| compound | space group | case | functional | remark | result |
|---|---|---|---|---|---|
| amorphous SiO2 with 4.1 OH/nm² | - | reaction O-H* + Ru(tmm)(CO)3 → O-Ru(CO)3(tmm·H)* (Ru(tmm)(CO)3 = tricarbonyl(trimethylenemethane)ruthenium) at a full inhibitor layer of butyltrihydroxysilane (bound by Si(nBu)(OH)3 + H* → SiC4H11O2* + H2O; 2.8 per nm²), surface cell area 1.45 nm², p = 10 Pa | transition-state theory on HSE06-D3(BJ)//r2SCAN+rVV10 | not checked against measurements; from a constrained structure, not a true saddle; one patch of a glass that a learned potential made; the slab has a lower form; the true top may be higher; with estimated vibrations | Arrhenius activation energy of the reaction from the adsorbed state (250 °C) 0.67 eV; log10 of the rate constant of the reaction from the adsorbed state in s⁻¹ (250 °C) 5.5; log10 of the reverse rate constant in s⁻¹ (250 °C) 11.4; log10 of the forward rate per site in s⁻¹, ignoring the reverse reaction (250 °C) -2.5 |
| elementary step Al(CH3)2ClI* → Al(CH3)2Cl* + I* on the Al-terminated (001) surface of θ-phase CuAl2 at a preadsorbed Cl coverage of 8.2 nm⁻² | - | surface cell area 1.46 nm² | optB88-vdW//rev-vdW-DF2 | the same calculation in rev-vdW-DF2 missed its lab check on clean surfaces' barriers; the surface itself rearranges; the layer rearranges into a higher form than its reference, and a lower one may exist; only an estimate, as no saddle converged; it binds differently on the clean surface | energy of the transition state less that on the clean surface, both relative to the gas 1.50 eV |
| interstitial F at the Σ5 (310)[001] symmetric tilt grain boundary in CsCl-type RuAl | - | one solute atom per 0.84 nm² | RPBE | not checked against measurements | segregation energy from an interstitial site in bulk RuAl (negative if bound) (most stable site) -2.63 eV |
| reaction TaCl2(NH2)(g) + e⁻ → TaCl(NH2)⁻(g) + Cl(g) | - | - | PBE0-D3(BJ)//ωB97X-D3(BJ) | not checked against measurements; a ground state's spin is unsure | thermochemical threshold energy at 0 K 4.13 eV |
| intermediate of the gas-phase ligand exchange Rh(C2H4)2Cp + Al(CH3)3 → Rh(C2H4)2(CH3) + Al(CH3)2Cp | - | spin singlet, original and newly formed bonds coexisting | PW6B95-D3(BJ)//ωB97X-D3(BJ) | not checked against measurements | enthalpy at 298 K relative to the separated reactants 23.7 kJ/mol |
| As-doped Si3Ge (P-4m2, 1.5×10²¹ cm⁻³, 4.17% of Si sites substituted) | - | ordered alloy, periodic array of neutral dopants, site beside 2 Si and 2 Ge, at the undoped r2SCAN lattice, site symmetry mm2, no spin-orbit coupling | TASK on r2SCAN geometries | not checked against measurements; another form is close in energy, and other methods may prefer it | shift of the valence band edge on doping (aligned at the host's cores) -0.109 eV; spectral weight kept by the valence band edge 98 %; share of the valence band edge on As 3.2 %; shift of the conduction band edge on doping (aligned at the host's cores) -0.097 eV; spectral weight kept by the conduction band edge 98 %; share of the conduction band edge on As 3.0 % |
| cubic wolfram | Im-3m | substrate-free layer, 2.24 nm thick, parallel to the (110) plane, 10 monolayers | RPBE on rescaled r2SCAN geometries | - | density of states at the Fermi level 0.566 states/(eV atom) |
| surface reaction SiI3CH2CHCH2* → SiI2CH2CHCH2* + I* on the Ni-terminated δ-Ni2Si(100) surface (axes b < a < c) | - | - | RPBE//rev-vdW-DF2 | - | activation barrier from the adsorbed reactant 0.51 eV; energy of the transition state relative to the gas-phase reactant -0.24 eV |
| HCl adsorbed on Si(110), with one H on each top Si atom | - | coverage 0.80 per nm², intact | RPA@PBEsol//r2SCAN+rVV10 | not checked against measurements | adsorption energy (negative if bound) -0.08 eV |
| Si–Ge bond cleavage in Si(OH)3-GeH3 (a cluster model of SiGe) by HF2⁻ in aqueous solution | - | microsolvated by 3 extra waters, 1 mol/L etchant, associative route | LC-ωPBE-D3(BJ)/SMD//B3LYP-D4 | this method missed its lab check; the change with temperature is unreliable; ωB97M-V's barriers for Ge and SiGe are far above those from measured etch rates | log10 of the Eyring rate per bond in s⁻¹ (80 °C, 1 mol/L of etchant) 1.9 |
| non-crystalline In–Ga–Zn oxide with [In]:[Ga]:[Zn] = 1:1:4 | - | Zn atom (bonded to 5 O; 2.88 Å from the defect) at interstitial H (charge +1; as a hydroxyl; nearest metals Zn at 2.5 Å, In at 2.6 Å, Ga at 2.7 Å, In at 2.8 Å and Zn at 2.9 Å) | r2SCAN | such values missed their lab check; a learned potential made the glass | quadrupole coupling C_Q of ⁶⁷Zn 12.0 MHz; field-gradient asymmetry η 0.61 |
| CH3OH* → CH3O* + H* on EtCp-precovered Ru(0001) (1.9 EtCp/nm²) | - | surface cell area 1.59 nm² | optB88-vdW//rev-vdW-DF2 | the same calculation in rev-vdW-DF2 missed its lab check on clean surfaces' barriers | activation barrier from the adsorbed reactant 0.65 eV; reverse activation barrier from the separately adsorbed products 1.31 eV |
| Ge-O bond breaking by H3PO4(aq) in a cluster model of germanium (Ge(GeH3)3-OH) | - | microsolvated by 3 extra waters, 1 mol/L etchant, associative route | ωB97M-V/C-PCM//B3LYP-D4 | this method missed its lab check | Gibbs energy of the reactant complex relative to the separated reactants (25 °C) 24.1 kJ/mol; Gibbs energy of the intermediate relative to the separated reactants (adduct, 25 °C) 19.0 kJ/mol; Gibbs energy of the second transition state relative to the separated reactants (Ge-O breaks, 25 °C) 43.3 kJ/mol; Gibbs energy of the product complex relative to the separated reactants (25 °C) -0.9 kJ/mol |
| m-hafnium dioxide | - | Lu_Hf, total spin moment of 2 μB in the +1 charge state and 1 μB in the 0 charge state | DD-r2SCAN | the same atoms are lower as another defect; the host itself traps this carrier about as well | transition level above valence band (+1/0) 0.75 eV; transition level below conduction band (+1/0) 5.83 eV |
| a-InGaZnO4 (cooling rate 3 K/ps) | - | O atom (of a hydroxyl; neighbours In at 2.11 Å (which has 6 O), In at 2.14 Å (6 O); H at 0.980 Å; 0.98 Å from the defect) at interstitial H (charge +1; as a hydroxyl; nearest metals In at 2.6 Å, Zn at 2.6 Å, In at 2.6 Å, Ga at 2.7 Å and Zn at 2.9 Å), 1 eV broadening applied, energy calibrant: measured ZnO peak | LAK with a full core hole on r2SCAN geometries | such values missed their lab check; a learned potential made the glass; includes a lasting rearrangement of the glass | onset of the O K-edge absorption (where the cross-section reaches 0.25 Mb) 533.24 eV; centroid of the O K-edge absorption (over 528 to 548 eV) 539.18 eV; peak energy of the O K-edge absorption (1st of 3 peaks) 535.8 eV; peak energy of the O K-edge absorption (2nd of 3 peaks) 538.5 eV; peak energy of the O K-edge absorption (3rd of 3 peaks) 546.5 eV |
| *SiH2F → *SiH2 + *F over Mo(110) | - | - | optB88-vdW//rev-vdW-DF2 | not checked against measurements | reaction energy (each species adsorbed separately) 0.09 eV |